Computed values

umangite (Cu₃Se₂), +2% biaxial strain in the (001) plane by r2SCAN+D3(BJ)-ATM -> average DOS within approximately ±0.2 eV of the Fermi level 0.835 states/eV per atom
monoclinic KMn₂O₁₀Se₂ (space group C2/m, No. 12) by PBE+U -> net magnetic moment μ 0.47 μ_B/atom
trigonal ordered Ge₀.₇₅Si₀.₂₅ (space group P3̄m1, No. 164), +1.6% uniaxial strain along [0001] by Tersoff (force field) (remark: without LO-TO splitting) -> maximum zone-center phonon frequency (no LO-TO splitting) 425 cm⁻¹
Ta3WN4 (space group Imm2), -2% biaxial strain in the (010) plane by LAK -> average DOS within approximately ±0.2 eV of the Fermi level 0.272 states/eV per atom
tetragonal Ag₃Au₂Cu₃ (space group P4mm, No. 99) by PET-MAD-S 1.6 (machine-learned potential) -> elastic modulus C44 49.66 GPa
MgAgAs-type AuLuSn by DFT (PBE) -> average DOS within approximately ±0.2 eV of the Fermi level 0.081 states/eV per atom
La3InC (space group Pm-3m) by DFT (PBEsol) -> atomic volume 28.0 Å3/atom
monoclinic ordered Ga₀.₁₂₅Al₀.₈₇₅N (space group Cm, No. 8) by DFT (r2SCAN) -> theoretical minimum direct band gap 4.465 eV
monoclinic MgO₃Zn₂ (space group Cm, No. 8) by DFT (PBE) -> ΔE_f -1.85 eV/atom
tetragonal Cd₂Se₃Zn (space group I4̄m2, No. 119), -3% biaxial strain in the (001) plane by DFT (PBE) -> atomic volume 27.0 Å3/atom
NaBeAs (space group P63/mmc) by SevenNet-l3i5 (machine-learned potential) -> polycrystalline shear modulus in the Voigt-Reuss-Hill approximation 24.45 GPa, VRH-averaged elastic modulus E 61.67 GPa, elastic modulus C11 131.5 GPa, elastic modulus C12 42.14 GPa, elastic modulus C13 11.62 GPa, elastic modulus C33 49.39 GPa
Se₂W, 2D sheet by HSEsol -> theoretical energy band gap 2.23 eV